DFT results

[B3LYP-D4/C-PCM] fourth transition state in the aqueous cleavage of the Si-N bond of Si(NH2)3-NHSiH3 (a cluster model of silicon nitride) by water (helped by H2PO4⁻), 3 further explicit waters, etchant at 1 mol/L, associative path; at this point: Si-N breaks: interatomic distance r(Si-N) for the bond to the departing group = 2.898 Å, magnitude of the imaginary wavenumber = 54 cm^-1
[B3LYP-D4/C-PCM] second intermediate in the aqueous cleavage of the Si-N bond of Si(NH2)3-N(SiH3)2 (a cluster model of silicon nitride) by H3PO4 with H3O⁺, 3 further explicit waters, etchant at 1 mol/L, its parts already together, associative path; at this point: adduct: interatomic distance r(Si-N) for the bond to the departing group = 1.722 Å, length of the new Si-O bond = 1.643 Å, angle θ between the newly formed bond and the bond to the leaving group (LG) = 116 °
[B3LYP-D4/C-PCM] fifth intermediate in the aqueous cleavage of the Si-N bond of Si(NH2)2F-NHSiH3 (a cluster model of silicon nitride) by water (helped by H2PO4⁻), 3 further explicit waters, etchant at 1 mol/L, associative path; at this point: adduct: interatomic distance r(Si-N) for the bond to the departing group = 1.774 Å
[B3LYP-D4/C-PCM] first transition state in the aqueous cleavage of the Si-N bond of Si(NH2)3-NHSiH3 (a cluster model of silicon nitride) by water (helped by H2PO4⁻), 3 further explicit waters, etchant at 1 mol/L, associative path; at this point: Si-O forms: interatomic distance r(Si-N) for the bond to the departing group = 1.706 Å, magnitude of the imaginary wavenumber = 105 cm^-1, interatomic distance r(Si-O) for the developing bond = 2.314 Å, entering group–reaction centre–leaving group angle = 86 °
[B3LYP-D4/C-PCM] second intermediate in the aqueous cleavage of the Si-N bond of Si(OH)3-NHSiH3 (a cluster model of silicon nitride) by acid hydrolysis with H3O⁺, 3 further explicit waters, etchant at 1 mol/L, associative path; at this point: adduct: interatomic distance r(Si-N) for the bond to the departing group = 2.020 Å
[PBE0-D3(BJ)] gaseous Si(NHiPr)(OMe)3: R(Si-N), central atom-ligand = 1.693 Å, R(Si-O), central atom-ligand = 1.634 Å, intrinsic atomic orbital (IAO) charge of the central Si atom = 1.75 e, QTAIM charge on the central Si = 3.24 e
[B3LYP-D4/C-PCM] transition state 1 of the Si(NH2)3-NHSiH3 + HF2⁻ reaction in water (Si-N cleavage, silicon nitride cluster model), 3 further explicit waters, etchant at 1 mol/L, associative path; at this point: Si-F forms: interatomic distance r(Si-N) for the bond to the departing group = 1.710 Å, magnitude of the imaginary wavenumber = 116 cm^-1, interatomic distance r(Si-F) for the developing bond = 2.418 Å, entering group–reaction centre–leaving group angle = 77 °
[PBE0-D3(BJ)] gaseous Si(NMe2)3(acac), acac: acetylacetonato: R(Si-N), central atom-ligand = 1.702 Å, shortest Si-O distance, centre to ligand = 1.676 Å, longest Si–O coordination distance at the Si center = 5.540 Å, intrinsic atomic orbital (IAO) charge of the central Si atom = 1.56 e, QTAIM charge on the central Si = 3.19 e
[B3LYP-D4/C-PCM] fourth intermediate in the aqueous cleavage of the Si-N bond of Si(NH2)2F-NHSiH3 (a cluster model of silicon nitride) by H2SO4, 3 further explicit waters, etchant at 1 mol/L, its parts already together, associative path; at this point: adduct: interatomic distance r(Si-N) for the bond to the departing group = 1.773 Å
[B3LYP-D4/C-PCM] second activated complex formed as HF splits the silicon–nitrogen bond of Si(OH)3-NHBH2 (a cluster mimicking SiBN) in aqueous solution, 3 further explicit waters, etchant at 1 mol/L, associative path; at this point: Si-N breaks and H transfer: interatomic distance r(Si-N) for the bond to the departing group = 1.925 Å, magnitude of the imaginary wavenumber = 1089 cm^-1
[B3LYP-D4/C-PCM] second activated complex in the rupture of the Si–N bond of Si(NH2)2(OH)–NHSiH3 (a cluster mimicking silicon nitride) by NH2O⁻ in aqueous medium, 3 further explicit waters, etchant at 1 mol/L, associative path; at this point: H transfer: interatomic distance r(Si-N) for the bond to the departing group = 1.957 Å, magnitude of the imaginary wavenumber = 910 cm^-1
[B3LYP-D4/C-PCM] fourth intermediate in the aqueous cleavage of the Si-N bond of Si(NH2)2F-NHSiH3 (a cluster model of silicon nitride) by F⁻, 2 further explicit waters, etchant at 1 mol/L, associative path; at this point: adduct: interatomic distance r(Si-N) for the bond to the departing group = 2.043 Å, length of the new Si-O bond = 1.748 Å, angle θ between the newly formed bond and the bond to the leaving group (LG) = 171 °
[B3LYP-D4/C-PCM] second transition state in the aqueous cleavage of the Si-N bond of Si(NHSiH3)2(OH)-NHSiH3 (a cluster model of silicon nitride) by H3PO4 with H3O⁺, 3 further explicit waters, etchant at 1 mol/L, its parts already together, associative path; at this point: H transfer: interatomic distance r(Si-N) for the bond to the departing group = 2.001 Å, magnitude of the imaginary wavenumber = 893 cm^-1
[B3LYP-D4/C-PCM] TS3 for Si–N cleavage in Si(OH)3-NHSiH3 (Si3N4 cluster model) by OH⁻ in water, 3 further explicit waters, etchant at 1 mol/L, associative path; at this point: Si-N breaks: interatomic distance r(Si-N) for the bond to the departing group = 2.301 Å, magnitude of the imaginary wavenumber = 112 cm^-1
[ωB97X-D3(BJ)] transition state of the gas-phase reaction Si(CH3)3(N(CH3)2) + Si(OOH)(OSiH3)3 → Si(CH3)3(OOSi(OSiH3)3) + HN(CH3)2, singlet path; second reactant: a molecular model of a hydroperoxide; surface modeled: silica: bond-breaking Si···N distance = 1.90 Å, Si–N Mayer BO (bond being broken) = 0.75, bond-breaking H···O distance = 1.87 Å, H–O Mayer BO (bond being broken) = 0.03, Si···O separation in the nascent bond = 2.42 Å, MBO(Si···O) for the bond being formed = 0.22
[B3LYP-D4/C-PCM] third transition state (TS3) in the mechanism by which HF breaks the Si–N bond of Si(CH3)(NH2)2-NHSiH3 (a cluster representing SiCN) in water, 3 further explicit waters, etchant at 1 mol/L, associative path; at this point: 2 H transfers: interatomic distance r(Si-N) for the bond to the departing group = 1.739 Å, magnitude of the imaginary wavenumber = 831 cm^-1
[ωB97X-D3(BJ)] reactant complex of the gas-phase reaction Si(CH3)2(N(CH3)2)2 + Si(OH)(OSiH3)3 → Si(OH)(CH3)2(N(CH3)2) + Si(OSiH3)3(N(CH3)2), singlet; second reactant: a molecular model of a lone silanol; surface modeled: silica: r(Si–N) for the bond made in the reaction = 3.77 Å, Mayer bond order for the silicon–nitrogen bond established in the course of the reaction = 0.00
[B3LYP-D4/C-PCM] second intermediate in the aqueous cleavage of the Si-N bond of Si(NH2)3-N(CH3)SiH3 (a cluster model of SiCN) by water, 3 further explicit waters, in pure water, associative path; at this point: adduct: interatomic distance r(Si-N) for the bond to the departing group = 2.032 Å, length of the new Si-O bond = 1.664 Å, angle θ between the newly formed bond and the bond to the leaving group (LG) = 87 °
[B3LYP-D4/C-PCM] fifth intermediate in the aqueous cleavage of the Si-N bond of Si(NH2)3-NH2 (a cluster model of silicon nitride) by HF with H3O⁺, 3 further explicit waters, etchant at 1 mol/L, its parts already together, associative path; at this point: adduct: interatomic distance r(Si-N) for the bond to the departing group = 1.794 Å
[B3LYP-D4/C-PCM] intermediate in the aqueous cleavage of the Si-N bond of Si(OH)-NH at a corner of the cage Si4(NH)6, whose other corners bear H (a cluster model of silicon nitride) by HF, 3 further explicit waters, etchant at 1 mol/L, associative path; at this point: adduct: interatomic distance r(Si-N) for the bond to the departing group = 2.085 Å, length of the new Si-F bond = 1.722 Å, angle θ between the newly formed bond and the bond to the leaving group (LG) = 175 °
[B3LYP-D4/C-PCM] second reaction intermediate for cleavage of the Si–N bond in Si(NH2)2(OH)-NHSiH3 (silicon nitride cluster model) by NH2O⁻ in aqueous solution, 3 further explicit waters, etchant at 1 mol/L, associative path; at this point: adduct: interatomic distance r(Si-N) for the bond to the departing group = 2.180 Å
[B3LYP-D4/C-PCM] fourth intermediate in the aqueous cleavage of the Si-N bond of Si(SiH3)(NH2)2-NHSiH3 (a cluster model of silicon-rich nitride) by water (helped by H3PO4), 3 further explicit waters, etchant at 1 mol/L, associative path; at this point: adduct: interatomic distance r(Si-N) for the bond to the departing group = 2.003 Å, length of the new Si-O bond = 1.671 Å, angle θ between the newly formed bond and the bond to the leaving group (LG) = 85 °
[B3LYP-D4/C-PCM] third intermediate in the aqueous cleavage of the Si-N bond of Si(NH2)2F-NHSiH3 (a cluster model of silicon nitride) by F⁻, 2 further explicit waters, etchant at 1 mol/L, associative path; at this point: adduct: interatomic distance r(Si-N) for the bond to the departing group = 1.805 Å, length of the new Si-O bond = 1.768 Å, angle θ between the newly formed bond and the bond to the leaving group (LG) = 91 °
[B3LYP-D4/C-PCM] the third intermediate in the aqueous cleavage of the Si-N bond of Si(OH)2F-NHSiH3 (a cluster model of silicon nitride) by F⁻, 3 further explicit waters, etchant at 1 mol/L, associative path; at this point: adduct: interatomic distance r(Si-N) for the bond to the departing group = 2.090 Å